First-principles data

| compound | case | method | remark | result |
|---|---|---|---|---|
| clean Mo(110) surface | reaction MoCl5 → MoCl4* + Cl* at a full inhibitor layer of benzaldehyde (bound by benzaldehyde → C7H5O* + ½ H2; 2.0 per nm²), less one molecule per cell,, 10 Pa gas pressure, 1.54 nm² cell | transition-state theory on optB88-vdW//r2SCAN+rVV10 | not checked against measurements; an upper limit; with estimated vibrations | log10 of the reaction probability per collision (400 °C) 0.0 |
| bare W(110) | reaction Mo(PhEt)2 → C16H19Mo* + H* (by C-H scission; Mo(PhEt)2 = bis(ethylbenzene)molybdenum) at a full inhibitor layer of 3-hexyne (bound by hexyne → C6H9* + ½ H2; 3.4 per nm²), 1.48 nm² cell, gas at 10 Pa | transition-state theory on rev-vdW-DF2//r2SCAN+rVV10 | not checked against measurements; a structure isn't fully relaxed; with estimated vibrations | log10 of the reaction probability per collision (250 °C) -17.0 |